## amorphous InGaZnO4 of low density (4.75 g/cm³), Zn atom (bonded to 5 O; 2.93 Å from the defect) at interstitial H (charge -1; as H on metal; nearest metals Ga at 1.6 Å, In at 2.9 Å, Zn at 2.9 Å, In at 3.1 Å and Zn at 3.1 Å)
r2SCAN results
remark: not checked against measurements; a learned potential made the glass; the structure isn't a minimum in HSE06; usually not the lowest form at this charge; includes a lasting rearrangement of the glass; without the cell's charged background, about 0.2 eV higher per unit of positive charge; with the core hole its sign may differ
initial-state Zn 1s binding-energy shift (relative to its element's mean in the defect-free film): -0.34 eV
initial-state Zn 1s binding-energy shift (relative to the same atom without the defect): -0.06 eV